Ru diffusing interstitially in zircon-type hafnium orthosilicate (path: the lowest for long-range travel along one line, charge +1) was studied in r²SCAN (remark: a change of spin could lower the barrier; not checked against measurements), where its diffusion energy barrier equals 1.36 eV and its volume of migration, defined as +∂Em/∂p equals 2.1 Å3. Within r2SCAN molecular dynamics, a recoiling Ga atom in GaSb (gallium antimonide) (F-43m) (struck atom bonded to 4 Sb, 144 atoms per cell, 0 K, momentum transfer along [-1 -0.72 0.65], 11° off the direction to a bonded atom, Sb lying 2.6 Å downrange at a lateral offset of 0.5 Å) is found to have a maximum PKA displacement at a recoil energy of 6.91 eV of 0.89 Å, a maximum PKA displacement at a recoil energy of 8.29 eV of 0.95 Å, a maximum PKA displacement at a recoil energy of 9.95 eV of 1.01 Å, a maximum PKA displacement at a recoil energy of 11.9 eV of 2.81 Å and a maximum PKA displacement at a recoil energy of 17.2 eV of 4.50 Å. Within LC-ωPBE-D3(BJ)/SMD//B3LYP-D4, the aqueous cleavage of the Si-O bond of Si(OH)3-OAl(OH)3⁻ (a cluster model of a silicate of Al) by water (helped by H3PO4) (extra explicit waters: 3, etchant: 1 M, mechanism: associative) (remark: this method missed its lab check; the metal has fewer neighbors than in many solids, so may react far more easily than its film; the metal may hold too few waters; forms with a further bridge, which can be much lower, were left out) is found to have a log₁₀(k_TST/s⁻¹) per bond (25 °C, [etchant] = 1 M) of 0.3. Within ωB97X-D3(BJ), the gas-phase protolysis Ni(CH2CHCH2)Cp + CH3C(O)OH → Ni(CH2CHCH2)(CH3C(O)O) + CpH is found to have an entropy of reaction at 298 K and 1 bar of 0.2 J/(mol K) and a change in zero-point energy on reaction of -2.8 kJ/mol. The reaction Ge-S + NH3 → Ge-NH2 + H-S of one molecule with one Ge-S bond in amorphous-phase GeS2 (one bond chosen for product stability, 2.42 Å long, coordination 2 S at the attacked Ge and 2 Ge at the leaving S, angle at that S 89°) was studied in r2SCAN+rVV10 (remark: this method missed its lab check on reaction energies; a learned potential made the glass; other bonds change too; includes a lasting rearrangement of the glass; the search may have missed a lower form), where its reaction free energy (25 °C, 1 bar of each gas) equals 0.39 eV, its reaction free energy (400 °C, 1 bar of each gas) equals 1.01 eV and its reaction free energy (900 °C, 1 bar of each gas) equals 1.79 eV. an O vacancy defect near the polar-face SiO2/4H-SiC interface, model no. 3 (5.6 Å into the amorphous SiO2 from interface 1, the Si face, (0001), of 4H-SiC against SiO2, total charge 0, reaction: Si-Si + H2 → Si-H + H-Si) was studied in HSE06 + transition-state theory with a kT/h prefactor (remark: one path at one site in one model; may include a change elsewhere in the stack; not checked against measurements), where its lg(kf/s⁻¹), ZPE-corrected, at 125 °C equals -12.2, its lg(kf/s⁻¹), ZPE-corrected, at 400 °C equals -1.7, its log10 of the reverse-reaction rate per second with zero-point vibrational energy correction, 125 °C equals -29.2 and its log10 of the reverse-reaction rate per second with zero-point vibrational energy correction, 400 °C equals -11.7. Si–O bond cleavage in SiF3-OGa(OH)2(H2O) (gallium silicate cluster model) by H3PO4 in aqueous solution (extra explicit waters: 3, etchant: 1 M, mechanism: associative) was studied in ωB97M-V/C-PCM//B3LYP-D4 (remark: this method missed its lab check; in ωB97M-V/SMD it lies below a neighboring minimum, so is no barrier from that side; includes the metal's uptake of water; the metal may hold too few waters; forms with a further bridge, which can be much lower, were left out), where its free energy of TS4 (2 hydrogen transfers) relative to the isolated reactants at 25 °C equals -19.5 kJ/mol. silver interstitial in amorphous InGaZnO4 (+2 charge state, average over supercells) was studied in r²SCAN (remark: a learned potential made the glass), where its Bader atomic charge of Ag at the migration starting point equals 0.93 e, its net spin moment at the initial site of the migration path equals 1 Bohr magnetons, its nearest-neighbor distance of Ag in the initial state of migration equals 2.10 Å and its E_strain of the glass (initial state of migration) equals 2.00 eV.